Calculated properties

Within r2SCAN on HSE06 geometries, copper at the zinc position neighboring gallium at the zinc position in wurtzite ZnO (charge +1, spin 1/2, about C1 symmetry, nucleus: O with 1 Cu at 1.91 Å and 3 Zn at 1.98 to 1.99 Å, 1.91 Å from the atom with the most spin) is found to have a quadrupole coupling eQVzz/h of ¹⁷O of -2.29 MHz and a net spin on the atom (in its Voronoi cell) of 0.123 electrons.
Re on Al's site in GaAl7N8 (Cm) (an ordered alloy, on the 4b site with 4 N neighbours at a mean 1.89 Å) was studied in DFT-HSE06, where its distance from the Re atom to its nearest neighbour, N (charge +4) equals 1.80 Å, its displacement of the Re atom from the lattice site (charge +4) equals 0.03 Å, its distance from the Re atom to its nearest neighbour, N (charge +3) equals 1.85 Å, its displacement of the Re atom from the lattice site (charge +3) equals 0.06 Å, its distance from the Re atom to its nearest neighbour, N (charge +2) equals 1.90 Å and its displacement of the Re atom from the lattice site (charge +2) equals 0.10 Å.
Within a mean-field microkinetic model on optB88-vdW//rev-vdW-DF2 (worse than guessing on published processes), thermal ALD of Ti5Si3 on Si/Ti-terminated Ti5Si3(0001) from Ti(N(CH3)2)4, then SiH3Cl (doses: 10 Pa for 2 s then 100 Pa for 10 s, with 5 s purges) (remark: this model missed its lab check; the model has no sink for the precursor's carbon, so any that stays limits growth; no growth of Ti5Si3, with solid TiH2 favoured; that may be false, as this functional puts deposition too far uphill) is found to have a net Si growth per cycle (100 °C) of 0.00 atoms/nm² and a net Ti growth per cycle (100 °C) of 0.00 atoms/nm².
Bi interstitial in a-Ti37Al27C36 (largest interstitial voids as initial sites, relaxed, arithmetic mean over sites) was studied in DFT-r2SCAN (remark: not checked against measurements; a learned potential made the glass; an estimate, as the glass settled further at some sites), where its solution energy (against bulk Bi) equals 2.06 eV.
A C atom (in C6H16NSi; bonded to 3 H and C; one of 4 alike) of reacted SiH3(NiPr2) (split into C6H16FNSi (with F from the slab, with no bond to the surface) and H (on Si)) on Si(100)-(2×1), with one F on each dimer atom (coverage 0.85 per nm²) was studied in PBEsol ΔSCF on r2SCAN+rVV10 geometries (remark: its lab check passed, but had no case like this; other products may be lower), where its core-level C 1s binding energy (from the vacuum level of the adsorbate-free surface, calibrated to one measured line) equals 290.08 eV.
Within HSE06-D3(BJ)//r2SCAN+rVV10, the reaction O-H* + (O)2Zr(NMe2)2* → (O)3Zr(NMe2)* + HNMe2 (later ligand exchange; following O-H* + Zr(NMe2)4 → O-Zr(NMe2)3* + HNMe2 and then O-H* + O-Zr(NMe2)3* → (O)2Zr(NMe2)2* + HNMe2; the grafted Zr is bonded to three O of the surface) on hydroxylated monoclinic HfO2(001), with 7.6 bridging OH per nm² (1.06 nm² cell) (remark: not checked against measurements; may be largely strain) is found to have a reaction energy (to the separated products) of 0.78 eV, a reaction energy (to the adsorbed products, before desorption) of -0.40 eV and a desorption energy of the gaseous product of 1.18 eV.
a Pca21 ZrO2(001) capacitor with NiO2-terminated LaNiO3(001) electrodes under short-circuit boundary conditions (film of 8 cation planes, cubic perovskite LaNiO3 strained to match the film, sharp interfaces with a single domain, polarization referenced to cubic fluorite) was studied in PBEsol with a finer k-mesh on r2SCAN+rVV10 geometries (remark: the same calculation in r2SCAN+rVV10 missed its lab check; the electrode is strained by up to 5.7%; an electrode reconstructed; sensitive to spin; carriers spilled into the film in r2SCAN+rVV10, so barriers and fields reflect a pinned band edge, not the interface; includes any change in the interface's bonding), where its change in the electron barrier on polarization switching (pointing away from the electrode minus toward it) equals -0.02 eV.
Within HISS, an O vacancy filled by one H in amorphous In-Al-Zn oxide, In:Al:Zn atomic ratio 3:1:2 (mean over sites, Fermi level at the conduction band minimum, against ½O2 and ½H2) (remark: a learned potential made the glass; not checked against measurements) is found to have a formation energy (charge +1) of 3.80 eV.
Within DFT-HSE06, H interstitial near the Ge(001) interface with Al2O3 (0.2 Å into the Ge from interface 1, the upper (001) face of Ge against Al2O3, bonded to 1 O at charge +1, bonded to 1 Ge at charge -1) (remark: one site in one model; this method missed its lab check) is found to have an isotropic Ge-73 hyperfine coupling of the atom with the most spin (charge state 0) of -26.1 MHz.
zinc blende AlN with In on 4.17% of the cation sites and Lu on 4.17% of the cation sites (stress-free, one quasi-random Al44In2Lu2N48 cell) was studied in DFT (LDA) (remark: not checked against measurements), where its lattice constant a equals 4.395 Å.
Phosphorus at the carbon position neighboring titanium at the silicon position in 4H-SiC (4H phase, charge state +1, on the C site coordinated by 4 Si at 1.89 Å and the Si site coordinated by 4 C at 1.88 to 1.89 Å) was studied in DFT-r2SCAN (remark: such values missed their lab check), where its initial-state Si 2p binding-energy shift from the perfect crystal (one atom 4.5 Å from the defect's centre) equals 0.46 eV and its initial-state Si 2p binding-energy shift from the perfect crystal (one atom 5.5 Å from the defect's centre) equals 0.68 eV.
Within PBEsol on r2SCAN geometries, manganese at the palladium position in hexagonal Pd2Si (P-62m, no. 189) (lowest-energy inequivalent site, rich limits bounded by the elemental phases or spontaneous vacancy formation, competing compounds not considered) (remark: not checked against measurements) is found to have a solution energy (Pd-rich, Mn from bulk Mn) of 1.15 eV and a solution energy (Si-rich, Mn from bulk Mn) of 0.00 eV.